Computed values

Q: What does RPBE-D3//r2SCAN+rVV10 give for Cl2 on an initially clean (110) surface of InP (molecular adsorbate, areal density 0.68 nm⁻²) (remark: the same calculation in r2SCAN+rVV10 missed its lab check; at best metastable, as a reacted form is lower in r2SCAN+rVV10)?
A: The adsorbate binding energy E_b (more negative = stronger binding) is -0.51 eV.

Q: What does ωB97M-V//r2SCAN+rVV10 give for Zr(NMe2)4 adsorbed on amorphous Si3N4 with 4.3 NH2 and 4.3 NH per nm² (molecular adsorbate, areal density 0.86 nm⁻²) (remark: not checked against measurements; partly dissociated, with a bond stretched by over 18%; one small patch, and a learned potential made the glass; the surface is metastable, as it has a lower form; a bond of the surface opens)?
A: The adsorbate binding energy E_b (more negative = stronger binding) is -1.83 eV.

Q: What does r2SCAN+rVV10 give for 1,2,4-triazole adsorbed on amorphous SiO2 with 4.1 Si-CH3 per nm² (coverage 0.69 per nm², intact) (remark: not checked against measurements; one small patch, and a learned potential made the glass)?
A: The adsorbate binding energy E_b (more negative = stronger binding) is -0.75 eV.

Q: What does ωB97M-V/SMD//B3LYP-D4 give for H3PO4-mediated Y–O bond scission in the Y2O3 model cluster Y(OH)2(H2O)-OY(OH)2(H2O) in water (3 additional explicit H₂O, etchant at 1 mol L⁻¹, path starting with binding of the new group at the metal center) (remark: this method missed its lab check; includes the metal's uptake of water; the metal may hold too few waters; forms with a further bridge, which can be much lower, were left out)?
A: The electronic energy of the entrance-channel complex relative to the separated-reactant asymptote is -214.8 kJ mol⁻¹, the E_el(INT1, bond intact, new non-water group on the metal) − E_el(separated reactants) is -241.8 kJ mol⁻¹, the electronic energy of the hydrogen-transfer transition state (TS2) referenced to the infinitely separated reactants is -235.6 kJ mol⁻¹, the IM2 electronic energy vs. isolated reactants (non-water ligand added to metal, target bond unbroken) is -251.1 kJ mol⁻¹, the relative electronic energy of TS3 (Y–O bond forming, separated reactants = 0) is -236.2 kJ mol⁻¹ and the electronic energy of the third intermediate relative to the separated reactants (with the bond whole and a new group other than water on the metal) is -241.6 kJ/mol.